When Ga₄AlInAs₂Sb₄ (C2, #5) is calculated with r2SCAN-L, the Ga₂AlAsSb₂–Ga₂InAsSb₂ mixing energy (Imm2 endmembers as reference) is -0.654 meV atom⁻¹.